Crystal	Symmetry	Theory	Magnetic moment [μB/atom]
MoO(AsO4)	Pnma	r2SCAN+U	0.00